Calculated properties

r²SCAN gives Ac3Pt8In (space group R3m) a bulk elastic modulus of 125 GPa.